Q: What does PBEsol give for the band of the antisymmetric B-O stretch of OH bonded to B (one mode per cell) at the reacting site before the step B-O-H* + HfCl4 → B-O-HfCl3* + HCl (earlier: BCl3 binds at O-H and loses Cl as HCl, then H2O replaces the grafted group's Cl with OH, releasing HCl (twice)) on (101) surface of α-cristobalite SiO2 with 4.9 Q³ silanols/nm² (A_cell = 1.6 nm²) (remark: not checked against measurements; rough, from few k-points)?
A: The infrared intensity (per cell, summed over both in-plane directions) is 500 km/mol.

Q: What does rev-vdW-DF2 give for the band of the rock of NH2 bonded to Hf (2 modes per cell) at the reacting site after the step N-H* + N-Hf(NH2)3* → (N)2Hf(NH2)2* + NH3 (earlier: HfCl4 binds at N-H and loses Cl as HCl, then NH3 replaces the grafted group's Cl with NH2, releasing HCl (three times)) on AlN(10-10) surface with each top-layer Al capped by one NH2 and each top-layer N by one H (A_cell = 0.9 nm²) (remark: not checked against measurements; the product may have lower forms; less sure, as it couples to atoms that were held)?
A: The infrared intensity (per cell, field normal to the surface) is 0.1 km/mol.

Task: estimate the PBEsol result for the band of the N-H stretch of weakly hydrogen-bonded NH bonded to two Si (the higher in wavenumber of 2 such; one mode per cell) at the reacting site before the step N-HfCl3* + NH3 → N-HfCl2(NH2)* + HCl (earlier: HfCl4 binds at N-H and loses Cl as HCl) on β-Si3N4(0001) surface terminated with 6.0 NH2 and 6.0 NH per nm² (A_cell = 1.5 nm²) (remark: not checked against measurements; rough, from few k-points).
Answer: infrared intensity (per cell, summed over both in-plane directions) 82 km/mol

Q: What does r2SCAN+rVV10 give for the band of the C-H stretch of CH3 bonded to C (the lower in wavenumber of 2 such; one mode per cell) at the reacting site before the step Et* + H* → C2H6 (earlier: C2H6 dissociates at a bond to H) on clean Rh(111) surface (A_cell = 1.0 nm²) (remark: not checked against measurements)?
A: The infrared intensity (per cell, field normal to the surface) is 16 km/mol.

Task: estimate the rev-vdW-DF2 result for the band of the Mo-F stretch of F bonded to Mo and W (mixed with the W-F stretch of F bonded to Mo and W; 2 modes per cell) at the reacting site after the step MoF6 → MoF5* + F* on clean W(110) surface (A_cell = 1.1 nm²) (remark: not checked against measurements; the product may have lower forms).
Answer: infrared intensity (per cell, field normal to the surface) 5.0 km/mol

Q: What does PBEsol give for the band of the antisymmetric Mo-O stretch of O bonded to In and Mo (2 modes per cell) at the reacting site after the step MoO2Cl2 → MoO2Cl* + Cl* on bare bixbyite In2O3(111) (A_cell = 1.8 nm²) (remark: not checked against measurements; other bonds also changed, which the equation doesn't show; the product may have lower forms)?
A: The infrared intensity (per cell, field normal to the surface) is 0.6 km/mol.

Task: estimate the rev-vdW-DF2 result for the band of the C-N stretch of N bonded to C and Mo (mixed with the rock of CH3 bonded to C; skeletal bend at C bonded to three C and N; the 2nd highest in wavenumber of 3 such; one mode per cell) at the reacting site after the step Si-H* + Mo(NtBu)2(NMe2)2 → Si-Mo(NtBu)2(NMe2)* + HNMe2 on H-saturated Si(100)-2×1 (two H per dimer, one on each Si) (A_cell = 1.2 nm²) (remark: not checked against measurements; the product may have lower forms).
Answer: infrared intensity (per cell, field normal to the surface) 0.0 km/mol

Q: What does rev-vdW-DF2 give for the band of the Ga-O stretch of OH bonded to Ga (the lower in wavenumber of 2 such; one mode per cell) at the reacting site before the step O-H* + O-ZnEt* → (O)2Zn* + C2H6 (earlier: ZnEt2 binds at O-H and loses Et as C2H6) on amorphous InGaZnO4 with a surface OH density of 6.9 nm⁻² (A_cell = 1.2 nm²) (remark: not checked against measurements; one small patch, and a learned potential made the glass)?
A: The infrared intensity (per cell, field normal to the surface) is 7.8 km/mol.

Q: What does PBEsol give for the band of the rock of CH3 bonded to Si (mixed with the antisymmetric Si-C stretch of CH3 bonded to Si; the 2nd highest in wavenumber of 3 such; 2 modes per cell) at the reacting site after the step SiHMe3 → SiMe3* + H* on clean Ir(111) surface (A_cell = 1.0 nm²) (remark: not checked against measurements; the product may have lower forms)?
A: The infrared intensity (per cell, field normal to the surface) is 0.0 km/mol.

Task: estimate the PBEsol result for the band of the Mo-O stretch of O bonded to C and Mo (one mode per cell) at the reacting site after the step W(CO)6 → W(CO)5* + CO* on clean Mo(110) surface (A_cell = 1.1 nm²) (remark: not checked against measurements; the product may have lower forms).
Answer: infrared intensity (per cell, field normal to the surface) 0.7 km/mol

Task: estimate the PBEsol result for the band of the C-H stretch of CH2 bonded to C and N (the higher in wavenumber of 2 such; one mode per cell) at the reacting site after the step Ge-H* + Hf(NEtMe)4 → Ge-NEtMe* + HfH(NEtMe)3 on H-saturated Ge(100)-2×1 (two H per dimer, one on each Ge) (A_cell = 1.3 nm²) (remark: not checked against measurements; the product may have lower forms).
Answer: infrared intensity (per cell, field normal to the surface) 3.2 km/mol

Task: estimate the rev-vdW-DF2 result for the band of the Ge-H stretch of GeH bonded to three Si (one mode per cell) at the reacting site after the step Si-H* + Hf(NEtMe)4 → Si-Hf(NEtMe)3* + HNEtMe on hydrogen-terminated Si0.5Ge0.5(100) (2×1 reconstruction, one hydrogen atom at each end of every dimer) (A_cell = 1.2 nm²) (remark: not checked against measurements; one random arrangement of the alloy; the product may have lower forms).
Answer: infrared intensity (per cell, field normal to the surface) 12 km/mol

Q: What does r2SCAN+rVV10 give for the band of the antisymmetric C-H stretch of CH2 bonded to two C (mixed with the symmetric C-H stretch of CH3 bonded to C; one mode per cell) at the reacting site after the step O-H* + Ru(EtCp)2 → O-Ru(EtCp)* + EtCpH on surface-hydroxylated α-Al2O3(0001) with bridge-bonded OH at an areal density of 15.3 nm⁻² (A_cell = 1.4 nm²) (remark: not checked against measurements; the product may have lower forms)?
A: The infrared intensity (per cell, field normal to the surface) is 11 km/mol.

Q: What does PBEsol give for the band of the skeletal bend at Si bonded to two C, N and O (2 modes per cell) at the reacting site after the step O-H* + SiMe2(NMe2)2 → O-SiMe2(NMe2)* + HNMe2 on hydroxylated m-HfO2(-111) with 2.3 terminal and 2.3 bridging OH groups per nm² (A_cell = 1.3 nm²) (remark: not checked against measurements; the product may have lower forms; less sure, as it couples to atoms that were held; rough, from few k-points)?
A: The infrared intensity (per cell, summed over both in-plane directions) is 26 km/mol.

Task: estimate the PBEsol result for the band of the S-H stretch of weakly hydrogen-bonded SH2 bonded to Zn (the 3rd highest in wavenumber of 4 such; one mode per cell) on zinc-blende ZnS(110), with one H2S for each top Zn, a third of them split into SH and H (1.2 nm² cell) (remark: not checked against measurements).
Answer: infrared intensity (per cell, field normal to the surface) 35 km/mol

Task: estimate the r2SCAN+rVV10 result for the band of the Mo-O stretch of OH bonded to two La and Mo (one mode per cell) at the reacting site after the step O-H* + MoO2Cl2 → O-MoO2Cl* + HCl on hexagonal La2O3(0001) hydroxylated to 10.0 OH groups per nm² (A_cell = 1.2 nm²) (remark: not checked against measurements; one of several forms of this termination; the product may have lower forms).
Answer: infrared intensity (per cell, field normal to the surface) 1.0 km/mol

Q: What does r2SCAN+rVV10 give for the band of the symmetric Ru-Al stretch of Al bonded to eight Al and Ru (mixed with the motion of the slab's own bonds; one mode per cell) at the reacting site after the step RuCp2 → Ru(C5H5)* + C5H5* on clean Al(111) surface (A_cell = 1.1 nm²) (remark: not checked against measurements; the product may have lower forms; less sure, as it couples to atoms that were held)?
A: The infrared intensity (per cell, field normal to the surface) is 0.1 km/mol.

Q: What does r2SCAN+rVV10 give for the band of the rock of CH3 bonded to three Ru (4 modes per cell) at the reacting site before the step AlMe2* → AlMe* + Me* (earlier: AlMe3 monomer dissociates at its bond to Me) on clean Ru(0001) surface (A_cell = 1.0 nm²) (remark: not checked against measurements; one Me had left the Al atom beforehand, which the equation doesn't show; other bonds also changed, which the equation doesn't show)?
A: The infrared intensity (per cell, field normal to the surface) is 0.0 km/mol.

Q: What does r2SCAN+rVV10 give for the band of the bend of OH bonded to two Zr (mixed with the antisymmetric Zr-O stretch of OH bonded to two Zr; the 3rd highest in wavenumber of 4 such; 4 modes per cell) on hydroxylated m-ZrO2(001) with 7.5 bridging OH/nm² (A_cell = 1.1 nm²) (remark: not checked against measurements; less sure, as it couples to atoms that were held)?
A: The infrared intensity (per cell, field normal to the surface) is 120 km/mol.